Computed values

Calculations on Gd2MnIr4As3 (gadolinium manganese iridium arsenide) (P-4m2) with MACE-MPA-0 (machine-learned potential) yield a bulk modulus of 151 GPa.
With LAK, we obtain for Y3C (yttrium carbide) (R-3m) a density of states within about 0.2 eV of the Fermi level of 1.111 states/eV per atom and a mean Fermi velocity of 1.807 10⁵ m/s.
With HSE06+D3, we obtain for BF2 (P2_1/c) (at 0.5 GPa) a theoretical smallest direct gap of 6.833 eV.
Calculations on CsEuTe2 (cesium europium telluride) (P6_3/mmc) (+1.2% uniaxial strain along [0001]) with PET-OMat-S (machine-learned potential) yield a volume of 43.2 Å³ per atom.
With r²SCAN, we obtain for Mg2CdZnTe4 (magnesium cadmium zinc telluride) (Pm) a mean electron effective mass of 0.14 electron masses.
With r²SCAN, we obtain for Mg2ScPd9 intermetallic (R-3m) (on the lattice of Mg2ScNi9) a density of states within about 0.4 eV of the Fermi level of 0.466 states/eV per atom.
With HSE06, we obtain for Co3RuNi4Si4 (cobalt ruthenium nickel silicide) (Cc) (remark: doubtful: it includes the strain energy of another functional's geometry) a formation energy of -0.33 eV per atom.
With HSE06, we obtain for Co3Ni2AgSb6 (cobalt nickel silver antimonide) (R-3) a density of states within about 0.4 eV of the Fermi level of 0.453 states/eV per atom.